Calculated properties

bcc In, (111) slab, film 7.7 angstroms in thickness by PET-OMAD-S (machine-learned potential) -> surface formation energy 0.46 J/m^2; vs experiment: In (phase not stated): mean surface energy 0.674 J/m² (high temperature, printed temperature unit doubtful)
WC-type MoP, (11-20) slab, film 9.7 angstroms in thickness by PBE -> surface formation energy 2.37 J/m^2
trigonal Cd$_4$As$_2$S (P3m1), (11-20) slab, film 4.4 angstroms in thickness by PBEsol -> surface formation energy 0.21 J/m^2
orthorhombic Fe$_2$CoNi (Pmma), (100) slab, film 7.0 angstroms in thickness by MACE-MPA-0 (machine-learned potential) -> surface formation energy 2.40 J/m^2